Calculated properties

When tetragonal Bi2VSr (I4/mmm) is calculated with optB88-vdW, the mean density of states in a window of roughly ±0.2 eV centred on EF is 0.545 states/eV per atom, the spin polarization near EF is 45.45 % and the largest atomic spin magnetic moment is 2.550 μ_B.
When monoclinic Ni2PtTiSi4 (Pm) is calculated with PBEsol, the mean density of states in a window of roughly ±0.2 eV centred on EF is 0.500 states/eV per atom.
We ran r2SCAN+rVV10 on hcp copper (biaxially strained by -0.8% in the (0001) plane) and found that its mean density of states in a window of roughly ±0.2 eV centred on EF is 0.306 states/eV per atom, its average Fermi velocity is 10.52 10⁵ m/s, its strain-induced change in total energy is 1.757 meV/atom and its mean in-plane stress σ∥ (positive = tensile) is -2.714 GPa.
We ran WC on monoclinic Al2Ni3Ti3 (Pm) (-2% [001] uniaxial strain) and found that its mean density of states in a window of roughly ±0.2 eV centred on EF is 0.881 states/eV per atom.
When MoRu (P-6m2) is calculated with r2SCAN, the mean density of states in a window of roughly ±0.2 eV centred on EF is 0.843 states/eV per atom and the average Fermi velocity is 5.294 10⁵ m/s.
We ran RPBE on HfNbTi2Si4 (Pmmm) (at 5 GPa) and found that its mean density of states in a window of roughly ±0.2 eV centred on EF is 0.549 states/eV per atom.
When Pt3NiGeSi3 (Pm) is calculated with revTPSS, the mean density of states in a window of roughly ±0.2 eV centred on EF is 0.271 states/eV per atom.
We ran LDA on Sn3C2Ge (P3m1) and found that its mean density of states in a window of roughly ±0.2 eV centred on EF is 0.157 states/eV per atom.
When a sheet of ZnSiS3 is calculated with LDA, the mean density of states in a window of roughly ±0.2 eV centred on EF is 0.222 states/eV per atom.
When orthorhombic InCd3 (Immm) is calculated with PBE+D3(BJ), the mean density of states in a window of roughly ±0.2 eV centred on EF is 0.333 states/eV per atom and the average Fermi velocity is 12.04 10⁵ m/s.
We ran PBEsol on Heusler Ni2MnGe (under 5 GPa pressure) and found that its mean density of states in a window of roughly ±0.2 eV centred on EF is 0.672 states/eV per atom, its average Fermi velocity is 3.961 10⁵ m/s, its spin polarization near EF is -26.00 % and its largest atomic spin magnetic moment is 3.148 μ_B.
We ran WC on monoclinic Pb2SiC (Cm) (remark: doubtful) and found that its mean density of states in a window of roughly ±0.2 eV centred on EF is 0.333 states/eV per atom.
When tetragonal GaIn2YN4 (I4/mmm) is calculated with PBEsol (remark: doubtful), the mean density of states in a window of roughly ±0.2 eV centred on EF is 0.008 states/eV per atom.
We ran LDA on KFe2As2 (I4/mmm) and found that its mean density of states in a window of roughly ±0.2 eV centred on EF is 0.891 states/eV per atom, its spin polarization near EF is -64.15 % and its largest atomic spin magnetic moment is 1.051 μ_B.
We ran PBE on Li2NbOsS6 (R3) and found that its mean density of states in a window of roughly ±0.2 eV centred on EF is 0.648 states/eV per atom.
When monoclinic V2Ta2CN3 (C2/m) is calculated with PBE, the mean density of states in a window of roughly ±0.2 eV centred on EF is 0.440 states/eV per atom.